At the a study of an altermagnet's splitting in HSE06 (with r2SCAN+U's k-mesh correction) level, Fe2OF4 (I-42m, tetragonal) shows an average altermagnetic spin splitting (HSE06) of 0.054 eV.
According to r²SCAN, Ni2Ga (P63/mmc, hexagonal) (no spin) has a mass per unit volume of 9.05 g/cm3, a cohesive energy (E_coh) of 4.35 eV per atom and a density of states at the Fermi energy of 0.387 per eV per atom.